DFT results

K2YSbTe4 in P2/m, monoclinic
functional: r²SCAN+rVV10
d_NN(Sb–Te): 3.09 Å
d_NN(Y–Te): 3.09 Å
d_NN(K–Te): 3.49 Å

NaLiPu2Se4 in Cmcm, orthorhombic
functional: r²SCAN+rVV10
d_NN(Li–Se): 2.49 Å
d_NN(Pu–Se): 2.90 Å
d_NN(Na–Se): 3.07 Å